Calculated properties

formula, symmetry, system, functional, remark, result
K5Rb3Th2Se8, P1, -, PBEsol, -, CBM effective mass 0.43 m₀
Cd2SeTe, Cm, "zinc-on-cadmium substitution (ZnCd) (site 3 of 4), 1 out of 16", PET-OMat-S (machine-learned potential), -, energy of substitution 0.01 eV
Mn2FeCo7, P1, -, PBEsol, -, ρ 8.852 g/cm^3; avg. NN distance rNN 2.386 Å; unit-cell edge length a 4.616 Å; lattice parameter b 4.619 Å; unit-cell parameter c 6.078 Å; average nearest-neighbor distance around Fe (CN = 8) 2.400 Å
Hf2ZrTaSe8, Pm, "nanosheet, 1-layer slab", r²SCAN+D3(BJ), -, avg. NN distance rNN 2.635 Å; vertical height h between the lowest and highest atoms 3.206 Å; unit-cell edge length a 3.687 Å; lattice parameter b 12.81 Å
Y3Al2, P4/mbm, "neutral aluminum vacancy (VAl), yttrium-rich, 30 atoms/cell", HSE06, doubtful: it includes the strain energy of another functional's geometry, ΔEf 0.76 eV
VSnO2, R-3m, -, PBEsol, -, N(E) within ~0.4 eV of EF 0.701 states/eV per atom; spin polarisation near the Fermi level 83.69 %; highest spin moment of any atom 1.529 μB
Au7In6Sn2, R3, "germanium-on-indium substitution (GeIn) (11-fold site), 1 out of 12", vdW-DF3-opt2, -, N(E) within ~0.4 eV of EF 0.391 states/eV per atom
Hf2AlN MAX phase, P63/mmc, -, r²SCAN, -, cell volume per atom 15.6 Å³ per atom
Sr6LiMgPd6, C2/m, -, PET-MAD-S 1.6 (machine-learned potential), -, cell volume per atom 25.7 Å³ per atom
Y2Hf2N3, C2/m, "(001) surface, 5.5 Å film", PBEsol, -, electron work function 3.69 eV
SnSi11, P31m, "neutral Si interstitial, 36-atom cell, Sn-rich", MACE-MPA-0 (machine-learned potential), -, ΔEf 2.23 eV
CuZn2GaTe4, I-42m, "selenium-on-tellurium substitution (SeTe), 1 out of 20", PBEsol, -, energy of substitution -0.38 eV
In2MnNiO6, P21/c, "(010) surface, 5.3 Å film", r²SCAN+rVV10, doubtful: the result may have an error that comes from the set-up or the analysis, highest spin moment of any atom 2.612 μB
Au3InSnBi, R3, "neutral bismuth self-interstitial (Bi_i), 24-atom simulation cell", HSE06, "doubtful: the cells may differ in a second way, such as a distortion that only some of them made, so their differences needn't come from the stated change", N(E) within ~0.4 eV of EF 0.339 states/eV per atom
C15 TiCo2, Fd-3m, "molybdenum-on-cobalt substitution (MoCo), 1 out of 16", r²SCAN, -, N(E) within ~0.4 eV of EF 1.286 states/eV per atom
Ca2PtPd3Ga4, P-4m2, -, MVS, -, N(E) within ~0.4 eV of EF 0.447 states/eV per atom
Pb2CdSnS4, Pmm2, "neutral sulfur vacancy (VS) (site 2 of 4), 32-atom simulation cell", r²SCAN, -, mean outward NN displacement Δr around the defect -0.048 Å; max. displacement of host atoms 0.437 Å
WTiSi2C4, P3m1, -, r²SCAN, -, unit-cell edge length a 3.158 Å; unit-cell parameter c 10.81 Å
Te3As4, R-3m, "neutral arsenic vacancy (VAs) (6-fold site), 49-atom simulation cell", r²SCAN+D3(BJ), -, mean outward NN displacement Δr around the defect -0.072 Å; max. displacement of host atoms 0.226 Å
Ca4ZnCu5Al2, Amm2, -, OFR2, doubtful: it includes the strain energy of another functional's geometry, E_form -0.20 eV atom⁻¹
rhombohedral GeTe, -, "vanadium-on-germanium substitution, 1 out of 16", PBEsol, doubtful, energy of substitution 0.61 eV
Ti5O2, -, "(001) film, about 8 Å thick, with Hf for the outermost Ti", HISS, -, calculated VBM–CBM gap 0.00 eV
CsBiO2, C2/c, "lead-on-bismuth substitution (PbBi), 1 out of 8", MACE-MPA-0 (machine-learned potential), -, energy of substitution 0.87 eV
InSbS, C2/m, "oxygen-on-sulfur substitution (OS), 1 out of 12", B1WC, -, calculated largest spacing between adjacent energy levels near the Fermi level 1.588 eV; calculated energy separation between the highest filled and lowest empty states 1.588 eV